Task: estimate the r2SCAN result for CuMg2InSe4 [Cm].
Answer: mass density 4.43 g cm⁻³, energy relative to the most stable decomposition products 34 meV atom⁻¹ and atomisation energy per atom 3.46 eV atom⁻¹

Task: estimate the r2SCAN result for UGdSe4 [Imm2].
Answer: average volume per atom 25.1 Å3/atom

Q: What does r2SCAN give for Al5Sc3O12 [Ia-3d]?
A: The bulk elastic modulus is 194 GPa.

Q: What does r²SCAN+U give for Ni3CuO4 [Cmmm]?
A: The bulk elastic modulus is 195 GPa.

Q: What does r2SCAN give for CrV5 [P-3m1]?
A: The shear elastic modulus is 49 GPa and the E is 129 GPa.

Task: estimate the r2SCAN result for the (20-21) face of Al3Ca3SbSi2O14 [P321] (remark: may be polar).
Answer: surface formation energy 1.53 J/m²

Task: estimate the r²SCAN+rVV10 result for the (0001) face of SrNaBr3 [R-3].
Answer: surface formation energy 0.16 J/m²

Q: What does r2SCAN give for the (010) surface of CaRuO4 [P-1]?
A: The surface formation energy is 0.70 J/m².

Task: estimate the r2SCAN result for GaInBa2O5 [Imma].
Answer: magnetic moment 0.00 Bohr magnetons per atom

Task: estimate the r²SCAN+rVV10 result for the (001) face of RbGe3As3 [Pnma].
Answer: valence band maximum below the vacuum level 2.85 eV

Q: What does r2SCAN give for TaTiC2 [P4/mmm]?
A: The shear elastic modulus is 229 GPa and the E is 549 GPa.

Task: estimate the r²SCAN+rVV10 result for Mg2Si5N8 [Cc].
Answer: mass density 2.99 g cm⁻³, energy relative to the most stable decomposition products 62 meV atom⁻¹ and atomisation energy per atom 5.73 eV atom⁻¹

Q: What does G0W0 with spin-orbit coupling give for ZrCaGeO5 [P-1]?
A: The theoretical bandgap is 6.50 eV.

Q: What does r²SCAN+U give for AlFeF5 [Immm]?
A: The highest magnetic moment on any atom is 3.42 Bohr magnetons, the Js is 0.00 T and the E(lowest non-FM order) − E(FM) is -1 meV per magnetic atom.

Task: estimate the PBEsol+DMFT at 600 K, paramagnetic result for BaMn2O4 [Pbcn] (double counting: following, bands: pbesol, kelvin: 600).
Answer: Eg (DMFT, paramagnetic) 2.33 eV, largest screened local moment along one axis from paramagnetic DMFT 3.88 Bohr magnetons and maximum instantaneous local moment along a single axis (DMFT) 3.96 Bohr magnetons

Task: estimate the r²SCAN+U result for FeNa2RbO3 [Pnma].
Answer: shear elastic modulus 33 GPa and E 83 GPa